First-principles data

DFT-PBEsol gives TbInAs [No. 187] a magnetic moment of 1.91 μ_B/atom.

PW91 gives rutile VO2 [P42/mnm] a magnetic moment of 0.33 μ_B/atom.

BLYP gives NbTiO4 [No. 119] a magnetic moment of 0.11 μ_B/atom.

revPBE gives Cs6CoZnCl10 [I-42m] (-1.6% uniaxial strain along [110]) a magnetic moment of 0.17 μ_B/atom.

LDA+U gives NaGdO2 [No. 141] ((001) in-plane biaxial strain of +2%) a magnetic moment of 1.75 μ_B/atom.

DFT-PBEsol gives La3RuAl2O9 [No. 65] a magnetic moment of 0.03 μ_B/atom.

DFT-PBE predicts that NiMn [No. 123] (with the lattice vectors of NiPt) has a magnetic moment of 2.15 μ_B/atom.

DFT-PBE predicts that MnFeAs [No. 129] has a magnetic moment of 0.00 μ_B/atom.

r2SCAN+rVV10 predicts that TaVO4 [No. 65] (with the lattice vectors of TaNbO4) has a magnetic moment of 0.33 μ_B/atom.

DFT-r2SCAN gives NaCuVO4 [No. 95] a magnetic moment of 0.14 μ_B/atom.

LDA+U predicts that MgMnTe2 [No. 156] (remark: not the ground state) has a magnetic moment of 1.25 μ_B/atom.

As measured, Ni (Fm-3m) has a saturation moment per atom of 0.604 μB (extrapolated to 0 K). DFT-PBEsol predicts that nickel (Ni) [No. 225] has a magnetic moment of 0.62 μ_B/atom.